Calculations on Ca3BN3 (#123) with HSE yield a net moment of 0.00 μB/atom. Calculations on Ba2Sn3O8 (C2/m) with r2SCAN+rVV10 yield a net moment of 0.00 μB/atom. With r²SCAN, we obtain for ordered TiGe0.75Si0.25 (#11) a shear modulus of 85 GPa and a Young's modulus of 211 GPa. Calculations on Hf2TcAl (#123) with r2SCAN with the coupling to phonons yield a Sommerfeld coefficient γ in r2SCAN of 2.49 mJ/(mol K²). With isotropic Eliashberg theory in r2SCAN, we obtain for NbPd5Ag2 (#139) a superconducting temperature by isotropic Eliashberg theory in r2SCAN of 0.0 K. Calculations on cubic GaAs with Boltzmann equation in the hybrid HSE06 yield a share of the lattice thermal conductivity that is tunnelling between modes at 300 K by the Boltzmann equation in HSE06 of 0.28 %, a ratio of the best direction's lattice thermal conductivity to the worst's at 300 K by the Boltzmann equation in HSE06 of 1.00, a lattice thermal conductivity in its worst direction at 300 K by the Boltzmann equation in HSE06 of 45.05 W/(m K), a mean width of the phonons, as a share of their frequency, at 300 K by the Boltzmann equation in HSE06 of 0.48 % and a mean lattice thermal conductivity in HSE06 at 300 K of 45.05 W/(m K). In the lab, it shows a thermal conductivity of 0.46 W/(cm K) (300 K). With r²SCAN, we obtain for PbMg2GeN4 (#31) a net moment of 0.00 μB/atom. Calculations on the (11-20) facet of ZnGaPS (#160) with r²SCAN yield an ionization energy of 5.88 eV. Calculations on the (10-12) facet of SrAg2Se2 (#164) with r2SCAN+rVV10 yield a surface energy of 0.54 J/m2. With r²SCAN, we obtain for NiAs-type IrSn (#194) a density of 13.30 g/cm³, an energy above competing phases of -20 meV/atom, a cohesive energy of 5.45 eV/atom and a states at Fermi level of 0.37 per eV per atom. Calculations on Ti2NCl2 MXene with r²SCAN yield a plasma energy in r2SCAN of 3.53 eV, a resistivity at 300 K of a square wire 8 nm wide in r2SCAN of 32.4 μΩ cm, a phonon-limited resistivity at 77 K by Ziman's formula of 3.25 μΩ cm, a Drude lifetime of the electrons at 300 K in r2SCAN of 11.8 fs, a rise of the phonon-limited resistivity with temperature at 300 K in r2SCAN of 0.400 % per K and a ratio of the highest to the lowest resistivity by direction in r2SCAN of 197.64. With r²SCAN, we obtain for ordered Cd0.25Zn0.75S (#215) a shear modulus of 29 GPa and a Young's modulus of 77 GPa.